Computed values

Formula, Space group, Method, Result
InGa4S7, Pmn21, r²SCAN+rVV10, elastic stiffness C11 55.0 GPa; elastic stiffness C12 19.0 GPa; elastic stiffness C13 8.4 GPa; elastic stiffness C22 56.4 GPa; elastic stiffness C23 5.1 GPa; elastic stiffness C33 72.5 GPa
monoclinic KTi2Br6, "C2/m, #12", r²SCAN+U+rVV10, main component Vzz of the EFG tensor at K -1.32 ×10²¹ V/m²; ηQ(K) 0.21; K quadrupolar coupling magnitude 1.93 MHz; K NQR frequency ν_NQR (highest line) 0.970 MHz; main component Vzz of the EFG tensor at Ti 4.99 ×10²¹ V/m²; ηQ(Ti) 0.65
monoclinic MnPaO5, "C2/c, #15", DFT (r2SCAN), volume 12.7 Å^3/atom
hexagonal LaHSe, "P63/mmc, #194", DFT (r2SCAN), ΔE(VB1–VB2) 0.00 eV
cubic ZrNbZn4, "F-43m, #216", DFT (r2SCAN), Nb quadrupolar coupling magnitude 22.6 MHz; Nb NQR frequency ν_NQR (highest line) 3.77 MHz; main component Vzz of the EFG tensor at Zn 4.72 ×10²¹ V/m²; ηQ(Zn) 0.00; Zn quadrupolar coupling magnitude 13.9 MHz; Zn NQR frequency ν_NQR (highest line) 4.18 MHz
rhombohedral Ca3Pd7Al2, "R-3m, #166", DFT (r2SCAN), volume-specific absorption cross-section σ_abs/V of a small sphere in H₂O (400–700 nm) 23 μm²/μm³; volume-specific absorption cross-section σ_abs/V of a small sphere in H₂O (700–1350 nm) 4.9 μm²/μm³
Ca2Rh4InAs3, P-4m2, DFT (r2SCAN), main component Vzz of the EFG tensor at Ca 1.12 ×10²¹ V/m²; ηQ(Ca) 0.71; Ca quadrupolar coupling magnitude 1.10 MHz; Ca NQR frequency ν_NQR (highest line) 0.224 MHz; main component Vzz of the EFG tensor at In -11.9 ×10²¹ V/m²; ηQ(In) 0.00
Sc2Pd4GeSi, Amm2, DFT (r2SCAN), elastic stiffness C44 77.9 GPa; elastic stiffness C55 51.4 GPa; elastic stiffness C66 78.3 GPa
trigonal SrCaCdF6, "P-31c, #163", r²SCAN+SOC, VB spin splitting 0.00 meV; k-linear spin-splitting coefficient of the valence band 0.00 eV Å; energy separation of the spin-split conduction bands 0.00 meV; spin-splitting parameter α of the conduction band 0.00 eV Å
tetragonal Ba2Zn3Sn4Ge, "P-4m2, #115", DFT (r2SCAN), partial DOS of Ba 5d states at EF per eV and Ba atom 0.20; partial DOS of Zn 3d states at EF per eV and Zn atom 0.008; partial DOS of Sn 5s states at EF per eV and Sn atom 0.050; partial DOS of Sn 5p states at EF per eV and Sn atom 0.33; partial DOS of Ge 4s states at EF per eV and Ge atom 0.077; partial DOS of Ge 4p states at EF per eV and Ge atom 0.27
monoclinic Ca3CeTi4O12, "Pm, #6", r²SCAN+U, plasma frequency ωp 1.84 eV; rms band velocity at the Fermi level 3.11 ×10⁵ m/s; ρ0 × λ 45.8 ×10⁻¹⁶ Ω m²; plasma frequency along the direction where it is lowest 1.68 eV; plasma frequency along the direction where it is highest 1.93 eV; resistivity–mean free path product along the best axis 42.7 ×10⁻¹⁶ Ω m²
tetragonal NiRhCu2, "P4mm, #99", DFT (r2SCAN), absorptive part of the interband relative permittivity at 0.5 eV 85; absorptive part of the interband relative permittivity at 0.75 eV 83; absorptive part of the interband relative permittivity at 1 eV 60; absorptive part of the interband relative permittivity at 1.25 eV 48; absorptive part of the interband relative permittivity at 1.5 eV 36; absorptive part of the interband relative permittivity at 2 eV 22
Ba3Sr2Ca4Mg3Si6O24, P3, DFT (r2SCAN), average partial charge on barium by Bader partitioning 1.62 e; average partial charge on strontium by Bader partitioning 1.61 e; average partial charge on calcium by Bader partitioning 1.62 e; average partial charge on magnesium by Bader partitioning 1.77 e; average partial charge on silicon by Bader partitioning 3.29 e; average partial charge on oxygen by Bader partitioning -1.65 e
tetragonal Cr2NiIr, "P4/mmm, #123", DFT (r2SCAN), unscreened Drude plasma energy 5.24 eV; lowest bare plasma energy over all polarisations 4.99 eV; lowest plasmon frequency 11.89 eV; solar-weighted absorptance of an optically thick sample 36 %; luminous transmittance of a 10 nm thick film 9 %; hyperbolic window width 0.00 eV
orthorhombic Sr2NiCuGa2, "Ibam, #72", DFT (r2SCAN), partial DOS of Sr 4d states at EF per eV and Sr atom 0.68; partial DOS of Ni 3d states at EF per eV and Ni atom 0.71; partial DOS of Cu 3d states at EF per eV and Cu atom 0.12; partial DOS of Ga 4s states at EF per eV and Ga atom 0.040; partial DOS of Ga 4p states at EF per eV and Ga atom 0.81
tetragonal Ca2NiZn3Ge4, "P-4m2, #115", DFT (r2SCAN), "CIELAB lightness 75; CIELAB a* (+ red, − green) 3; CIELAB yellow-blue coordinate b* -4; C* 5"
MgPtAgIn, F-43m, DFT (r2SCAN), calculated Eg (with SOC) 0.00 eV
orthorhombic InBO3, "Pnma, #62", DFT (r2SCAN), energy above the ground-state hull 45 meV per atom; E_coh 5.67 eV atom⁻¹; calculated density 5.34 g/cm^3
Ba3Pt2Sb3, Cmcm, r²SCAN+rVV10, product of resistivity and electron mean free path along the least favourable axis 802 ×10⁻¹⁶ Ω m²
triclinic CsSnSe3, "P-1, #2", r²SCAN+rVV10, n-type DOS effective mass 0.75 mₑ; NC (300 K) 1.6e+19 per cm³; energy separation to the next conduction band 0.77 eV; mh 1.8 mₑ; valence-band density-of-states effective mass 2.0 mₑ; 300 K effective density of valence-band states NV 7.1e+19 per cm³
triclinic C6H20CuN10, "P-1, #2", r²SCAN+rVV10 shifted to the HSE06 gap, long-wavelength refractive index 1.69; ε∞ 2.86; n at 589 nm 1.72; double refraction at long wavelengths 0.335; double refraction for 589 nm light 0.363; reciprocal dispersive power 38
monoclinic WRh4Ir2Pt2, "C2/m, #12", DFT (r2SCAN), density of states at the Fermi level with spin-orbit coupling 0.84 per eV per atom; cohesive energy with SOC 5.92 eV atom⁻¹
cubic LiCo5Se8, "F-43m, #216", DFT (r2SCAN), plasma frequency ωp 1.77 eV; rms band velocity at the Fermi level 2.75 ×10⁵ m/s; ρ0 × λ 46.3 ×10⁻¹⁶ Ω m²; spin polarisation of the current 97 %
tetragonal LaAgPF, "P4/nmm, #129", DFT (r2SCAN), me* 0.14 mₑ
monoclinic C10H16CoN2O4S4, "P21/c, #14", r²SCAN+rVV10 shifted to the HSE06 gap, long-wavelength refractive index 1.76; ε∞ 3.09; n at 589 nm 1.79; double refraction at long wavelengths 0.294; double refraction for 589 nm light 0.320; reciprocal dispersive power 32
tetragonal Cs3Ca2I2Cl5, "I4/mmm, #139", hybrid DFT (HSE06), calculated Eg 5.60 eV
triclinic MgFe4(PO4)4, "P-1, #2", r²SCAN+U, me* 28.00 mₑ
rhombohedral Sr2BN2Br, "R-3m, #166", DFT (r2SCAN), me* 0.41 mₑ
Hg2SiS4, I-42m, r²SCAN+rVV10, ΔHf -0.45 eV atom⁻¹
cubic Na6MnF8, "Fm-3m, #225", r²SCAN+U, local magnetic moment on Mn 4.23 μB
Rb3K3Te4Se2, P-62m, r²SCAN+rVV10, Rb 4p electron count per atom (filled states) 6.0; occupied Rb 4p band center relative to the valence band maximum -11.07 eV; K 3p electron count per atom (filled states) 6.0; occupied K 3p band center relative to the valence band maximum -13.99 eV; Te 5s electron count per atom (filled states) 1.8; occupied Te 5s band center relative to the valence band maximum -10.16 eV
monoclinic Ca2Mg3Ga, "Cm, #8", DFT (r2SCAN), absorptive part of the interband relative permittivity at 0.5 eV 61; absorptive part of the interband relative permittivity at 0.75 eV 78; absorptive part of the interband relative permittivity at 1 eV 58; absorptive part of the interband relative permittivity at 1.25 eV 34; absorptive part of the interband relative permittivity at 1.5 eV 24; absorptive part of the interband relative permittivity at 2 eV 11